DFT results

a mean-field microkinetic model on optB88-vdW//rev-vdW-DF2 (worse than guessing on published processes) gives thermal atomic layer deposition of Mo on Mo(110) from MoF5 and (CH3)3CNH2, with MoF5 dosed first (doses: 10 Pa for 2 s then 100 Pa for 10 s, with 5 s purges) (remark: this model missed its lab check; no growth of Mo, with solid MoF3 favoured; that may be false, as this functional puts deposition too far uphill) a net areal density of Mo atoms added per cycle at 200 °C of 0.00 atoms/nm², a net areal density of Mo atoms added per cycle at 300 °C of 0.00 atoms/nm² and a net areal density of Mo atoms added per cycle at 400 °C of 0.00 atoms/nm².